Calculated properties

the gas-phase reaction Zr(iPr)(NMe2)3 → ZrH(NMe2)3 + propene was studied in ωB97M(2)//PBE0-D3(BJ) (remark: not checked against measurements), where its reaction enthalpy at 298 K equals 97.2 kJ mol⁻¹.
An O atom (bonded to 2 In and 1 Ga; to 3 In and 1 Ga without the defect; 1.79 Å from the defect) at an O vacancy (charge +2; the missing O was bonded to 1 In, 1 Ga and 2 Zn; nearest metals Zn at 2.1 Å, Zn at 2.2 Å, Ga at 2.2 Å, In at 2.3 Å and Ga at 2.9 Å) in a-InGaZnO4 (cooling rate 3 K/ps) was studied in r2SCAN (remark: not checked against measurements; a learned potential made the glass; without the cell's charged background, about 0.2 eV higher per unit of positive charge; with the core hole its sign may differ), where its O 1s binding energy shift in the initial-state approximation, relative to the O mean in the pristine film equals -0.18 eV and its initial-state O 1s core-level shift (CLS) from the same atom's binding energy in the pristine structure equals -0.46 eV.
the surface reaction CCCCC(a) → CCCC(a) + C(a) over Al-terminated CuAl2(001) (θ phase) was studied in rev-vdW-DF2 (remark: not checked against measurements; the surface itself rearranges), where its Δ_rE for separately adsorbed species equals 0.52 eV.
the gas-phase ion-pair formation e⁻ + MoMeF → MoMe⁺ + F⁻ + e⁻ was studied in B2GP-PLYP-D3(BJ)//ωB97X-D3(BJ) (remark: not checked against measurements), where its 0 K thermochemical threshold energy equals 9.07 eV.
gaseous CH3SCH2 was studied in ωB97M-V//ωB97X-D3(BJ) (remark: not checked against measurements), where its IP_ad equals 6.96 eV.
Zn in place of one Si atom 3.0 Å below the Si-terminated NiSi2(111) surface was studied in RPBE on rescaled rev-vdW-DF2 geometries (remark: the same calculation in rev-vdW-DF2 missed its lab check on pure metals), where its Zn-for-Si substitution energy vs. solid zinc and silicon equals -0.23 eV and its segregation energy relative to the equivalent site 4.6 Å below the surface (negative if this site is favored) equals 0.02 eV.
Within r²SCAN on r²SCAN+rVV10 geometries, a Mg atom (bonded to 3 C, and to Co and Si of the surface) of intact adsorbed MgCp2 on adsorbate-free (111) surface of CoSi2 with Si/Co/Si as its top three atomic layers (coverage 0.91 per nm²) (remark: partly dissociated, with a bond stretched by over 18%) is found to have a Bader charge on Mg in the ground state of 1.57 e, a Bader atomic charge q(Mg) in the core-hole final state, hole charge counted of 1.45 e and an increase in the adsorbate's Bader electron population with the core hole (an overestimate of the charge transfer) of 1.06.
the formation of the Ir(OH)⁺/OH⁻ ion pair in electron collisions with free Ir(OH)2 molecules was studied in B2GP-PLYP-D3(BJ)//ωB97X-D3(BJ) (remark: not checked against measurements; a ground state's spin is unsure), where its 0 K thermochemical threshold energy equals 10.90 eV.
antipolar orthorhombic (Pbca) ZrO2 with In on 6.25% of the cation sites and Ta on 6.25% of the cation sites (stress-free, one quasi-random Zr28In2Ta2O64 cell) was studied in r²SCAN+rVV10 (remark: not checked against measurements), where its smallest of the three pseudocubic lattice parameters equals 5.025 angstrom, its intermediate pseudocubic lattice parameter equals 5.079 angstrom and its longest pseudocubic lattice constant equals 5.252 angstrom.
Within r²SCAN+rVV10, the reaction N-H* + IiPr → N* and (IiPr·H)* (IiPr = 1,3-diisopropylimidazol-2-ylidene) on a-Si3N4 surface bearing 4.3 NH2 groups and 4.3 NH groups per nm² (2.33 nm² cell) (remark: one patch of a glass that a learned potential made; the slab has a lower form) is found to have a d_TS(H–C) of the bond formed in the reaction of 1.35 angstrom, a d_TS(N–H) of the bond cleaved in the reaction of 1.39 angstrom, a lower bound on the imaginary frequency of the transition state of 1122 cm⁻¹ and a ZPE(TS) − ZPE(separated reactants) of -0.05 eV.
Within rev-vdW-DF2, adsorbed RuH(PF2)2(PF3) on Ru(0001) is found to have a q_Bader(ads) of -0.47 e, a ΔWF on adsorption, 1.59 nm² per adsorbate of 0.52 eV and a wavenumber of the stiffest harmonic adsorbate mode of 1077 cm⁻¹.
Within r2SCAN, a vacancy of Si in α-quartz SiO2 (P3221) (net spin 1 μB at charge -1 and 0 μB at charge -2, in a metastable form at charge -1) (remark: one charge is never the lowest (negative U); such energies were too low in their lab check) is found to have a vertical optical emission energy, conduction band to defect, charge -1 before capture of 2.29 eV, a vertical absorption energy for exciting an electron from the defect at charge -2 to the conduction band of 4.63 eV, a vertical emission energy for radiative hole capture at charge state -2 of 1.98 eV and a vertical hole photoionization energy of the defect in charge state -1 of 4.32 eV.
Within r2SCAN, an ordered alloy with In substituting for 1 of 2 Ga atoms in gallium nitride (No. 186) (wurtzite structure, neutral GaInN2 cell of symmetry P3m1, In fills whole (0001) planes, in tension along [0001], other stresses relaxed) is found to have a transverse strain along [2-1-10] at 15% tensile strain of -2.0 %, a transverse strain along [2-1-10] at 16.2% tensile strain of -1.9 % and a transverse strain along [2-1-10] at 17.5% tensile strain of -1.8 %.
The reaction N-H* + AlBr3 → N-AlBr2* + HBr (first ligand exchange) on NH2/H-terminated AlN(10-10), with one NH2 per surface Al and one H per surface N (0.93 nm² cell) was studied in transition-state theory on ωB97M-V//r²SCAN+rVV10 (remark: r2SCAN+rVV10 missed its lab check on barriers; the products lie above the transition state), where its log10 of the surface reaction rate constant in s⁻¹, starting from the adsorbed state, at 100 °C equals 4.2, its log10 of the surface reaction rate constant in s⁻¹, starting from the adsorbed state, at 200 °C equals 5.9, its log10 of the surface reaction rate constant in s⁻¹, starting from the adsorbed state, at 300 °C equals 6.9 and its log10 of the surface reaction rate constant in s⁻¹, starting from the adsorbed state, at 400 °C equals 7.6.
the gas-phase dipolar dissociation InCl2(NC4H8) + e⁻ → InCl2⁻ + NC4H8⁺ (rearranged) + e⁻ (ligand: pyrrolidino) was studied in r²SCAN-D4//ωB97X-D3(BJ) (remark: not checked against measurements), where its 0 K thermochemical threshold energy equals 4.22 eV.
Within r²SCAN+rVV10//rev-vdW-DF2, the reaction W(N(CH3)2)2* → W(N(CH3)2)* + N(CH3)2* on Si-terminated tetragonal WSi2(112) (remark: this method puts whole depositions too far uphill) is found to have a Δ_rE for separately adsorbed species of 0.01 eV.